First-principles data

r2SCAN+rVV10 gives La$_6$Ge$_2$AsTe$_3$ in C2/m a bulk modulus of 61 GPa.
Boltzmann equation in r2SCAN gives AgZnInTe3 in Cm a share of the lattice thermal conductivity that is tunnelling between modes at 300 K by the Boltzmann equation in r2SCAN of 2.40 %, a ratio of the best direction's lattice thermal conductivity to the worst's at 300 K by the Boltzmann equation in r2SCAN of 1.24, a lattice thermal conductivity in its worst direction at 300 K by the Boltzmann equation in r2SCAN of 2.31 W/(m K), a mean width of the phonons, as a share of their frequency, at 300 K by the Boltzmann equation in r2SCAN of 2.65 % and a mean lattice thermal conductivity at 300 K by the Boltzmann equation in r2SCAN of 2.57 W/(m K).
r2SCANh gives InLuO$_3$ in P6$_3$cm a static permittivity of 12.7.
r²SCAN predicts that Ti$_3$GeN$_2$ in P6$_3$/mmc has a volume of 11.6 Å³/atom.
the Bethe-Salpeter equation (on r2SCAN's bands) gives gamma-AlBaF$_5$ a binding energy of the lowest singlet exciton by the Bethe-Salpeter equation of 1.448 eV, a separation of the lowest singlet from the first that isn't dark of 0.000 meV and a height of the first bright exciton above the lowest singlet of 19 meV.
r2SCAN+rVV10 predicts that the (112) surface plane of Sn$_2$Ag$_2$Sr in I4/mmm has a work function of 4.23 eV.
r2SCAN+U predicts that Mn$_2$BaO$_4$ in Pbcn has a mean linear thermal expansion at 300 K in the full quasi-harmonic approximation by r2SCAN+U of 12.0 10⁻⁶/K, a share of the positive part of the expansion at 300 K that modes with a negative Grüneisen parameter cancel, by r2SCAN+U of 0.00 % and a thermoelastic relaxation strength at 300 K by r2SCAN+U of 12.78 parts per thousand.
AMSET without the carriers' screening of phonons (r2SCAN's bands fitted to HSE06's, with spin-orbit coupling) gives chalcopyrite InLiTe$_2$ in I-42d a share of polar phonons in the pure crystal's scattering of electrons at 600 K of 95 %, a ratio of the best axis's peak power factor with electrons at 600 K by AMSET to the worst axis's at that doping of 6.6, a peak power factor with electrons at 600 K by AMSET along the best axis of 8.8 μW/(cm K²), a conductivity with 10¹⁹ electrons per cm³ at 600 K by AMSET of 43 S/cm and a mobility with 10¹⁹ electrons per cm³ at 600 K by AMSET of 27 cm²/(V s).
r²SCAN gives Hf2Nb2C3 in R-3m a shear modulus of 151 GPa and a Young's modulus of 373 GPa.
rev-vdW-DF2 predicts that Ag$_5$Pd$_3$ in R-3m has a net moment of 0.00 μB/atom.
r2SCAN+rVV10 predicts that ErOI in P4/nmm has a lattice thermal conductivity in its best direction at 300 K by the Boltzmann equation in r2SCAN of 9.09 W/(m K).
HSE06 gives Tm$_2$CaO$_4$ in Fd-3m an energy of formation of -3.54 eV/atom.
r²SCAN gives anti-PbCl2-type Rb$_2$S a net moment of 0.00 μB/atom.
r²SCAN predicts that Zr$_6$C$_5$ in C2/m has a plasma energy in r2SCAN of 3.55 eV, a resistivity at 300 K of a square wire 8 nm wide in r2SCAN of 33.6 μΩ cm, a phonon-limited resistivity at 77 K by Ziman's formula in r2SCAN of 1.21 μΩ cm, a Drude lifetime of the electrons at 300 K in r2SCAN of 19.0 fs, a rise of the phonon-limited resistivity with temperature at 300 K in r2SCAN of 0.493 % per K and a ratio of the highest to the lowest resistivity by direction of 1.41.
HSE06 predicts that Ti$_2$ErNaO$_6$ in Pmn2$_1$ (remark: 4f levels left out) has a calculated least direct gap of 4.16 eV and a calculated band gap with spin-orbit coupling of 4.09 eV.
Boltzmann equation in PET-MAD, on a structure that the potential relaxed and DFT didn't predicts that MgLiF$_3$ in R-3 (temperature: 300) has a share of the lattice thermal conductivity that is tunnelling between modes at 300 K by the Boltzmann equation in a learned potential of 12.86 %, a share of the heat-carrying phonons' scattering that is by four-phonon collisions at 300 K by the Boltzmann equation in a learned potential of 12.3 %, a free path beyond which half of the heat is carried at 300 K by the Boltzmann equation in a learned potential of 9.5 nm, a lattice thermal conductivity along a at 300 K by the Boltzmann equation in a learned potential of 6.07 W/(m K), a lattice thermal conductivity along b at 300 K by the Boltzmann equation in a learned potential of 6.07 W/(m K) and a lattice thermal conductivity along c at 300 K by the Boltzmann equation in a learned potential of 4.27 W/(m K).
r²SCAN predicts that MgB in R-3m has a density of 2.32 g/cm³, an energy above competing phases of 10 meV/atom, a cohesive energy of 4.07 eV/atom and a states at Fermi level of 0.22 per eV per atom.
r²SCAN predicts that Li$_2$GeS$_3$ in Cmc2$_1$ has a shear modulus of 18 GPa and a Young's modulus of 46 GPa.
HSE06 gives SnPb$_2$O$_4$ in P4$_2$/mbc (temperature: 300) a lattice thermal conductivity in its best direction at 300 K by the Boltzmann equation in HSE06 of 5.93 W/(m K), a mean lattice thermal conductivity with one isotope of each element at 300 K by the Boltzmann equation in HSE06 of 4.03 W/(m K), a share of the heat-carrying phonons' scattering that is by four-phonon collisions at 300 K by the Boltzmann equation in HSE06 of 12.4 %, a free path beyond which half of the heat is carried at 300 K by the Boltzmann equation in HSE06 of 63.3 nm, a lattice thermal conductivity along a at 300 K by the Boltzmann equation in HSE06 of 3.03 W/(m K) and a lattice thermal conductivity along b at 300 K by the Boltzmann equation in HSE06 of 3.03 W/(m K).
HSE06 gives Al$_2$Cu$_2$SeS$_3$ in C2 a calculated least direct gap of 2.85 eV.
r2SCAN+rVV10 predicts that the (0001) surface plane of Ga$_2$Mg$_2$S$_5$ in P-3m1 has a surface energy of 0.13 J/m2.
HSE06 gives luzonite-type Ga$_3$InP$_4$ in P-43m a calculated band gap of 2.08 eV.
r2SCAN+rVV10 predicts that Ir$_2$Sc$_3$ in I4/mmm has a spin polarisation of the current, negative for the minority spin of 0.00 %, a root-mean-square Fermi velocity of 4.35 10⁵ m/s, a lowest plasma frequency of any direction of 2.61 eV, a resistivity times mean free path of 17.5 10⁻¹⁶ Ω m², a resistivity times mean free path, along the best axis of 9.5 10⁻¹⁶ Ω m² and a resistivity times mean free path, along the worst axis of 30.6 10⁻¹⁶ Ω m².
Boltzmann equation in the hybrid HSE06 gives CrAlO$_3$ in R-3 (temperature: 300) a mean width of the phonons, as a share of their frequency, at 300 K by the Boltzmann equation in HSE06 of 0.65 % and a share of the lattice thermal conductivity that is tunnelling between modes at 300 K by the Boltzmann equation in HSE06 of 0.96 %.